pristine (010) facet of Pnma NiSi (smallest lattice constant b), surface Ni atom (bonded to 6 Si, and to Zn of the adsorbate; 1.3 Å below the adsorbate-free surface's top heavy atom) beside reacted ZnMe2 (split into CH3Zn (on Ni and Si) and CH3 (on Si)), surface coverage 0.89 nm⁻² / RPBE ΔSCF on r²SCAN+rVV10 geometries (remark: its lab check passed, but had no case like this; the thin slab distorts; the surface is metastable, as it has a lower form; other products may be lower) / EB(Ni 2p3/2) − EB(substrate Ni 2p3/2): -0.43 eV